Computed values

| crystal | space group | system | method | remark | lattice parameter a [Å] | average bond length at the dopant site (8 nearest neighbors) [Å] | atomic volume change ΔΩ/Ω_0 [%] |
|---|---|---|---|---|---|---|---|
| CrMn2Ni | Fm-3m | Au substituting for Ni, 1 in 8 | GGA-PBEsol | doubtful | 5.692 | 2.568 | 2.445 |